{"formula": "(1 1 0)-oriented Ti3WNi2 surface", "sg": "P4/mmm", "case": "8.7 Å thick film", "xc": "PET-OMat-S (machine-learned potential)", "surface energy γ [J m⁻²]": 2.0}